NaBaTbWO<sub>6</sub> [No. 216] by HSE (remark: 4f levels left out) -> calculated bandgap energy 3.91 eV